Simulation summary

With PBEsol ΔSCF on r2SCAN+rVV10 geometries, we obtain for a C atom (in C2H6N; bonded to 3 H and N; one of 2 alike) of the adsorbed product of the step HfCp(NMe2)3 → Hf(C5H5)(NMe2)2* + NMe2* on bare (1̄11) surface of monoclinic HfO₂ (surface coverage 0.76 nm⁻²) (remark: not checked against measurements; the product may have lower forms) a core-level C 1s binding-energy shift (relative to C bonded to 3 H and N in gaseous HfCp(NMe2)3) of -0.78 eV.

Calculations on a C atom (bonded to H and 2 C, and to Ru of the surface; one of 4 alike) of intact adsorbed benzaldehyde on 0.25 ML O(hcp)/Ru(0001)-(2×2) (surface coverage 0.99 nm⁻²) with PBEsol ΔSCF on r2SCAN+rVV10 geometries (remark: not checked against measurements; a bond of the surface opens) yield a core-level C 1s binding-energy shift (relative to C bonded to H and 2 C in gaseous benzaldehyde, 1.38 and 1.40 Å from its heavy neighbours, after adding the adsorbate-free surface's work function) of -1.36 eV.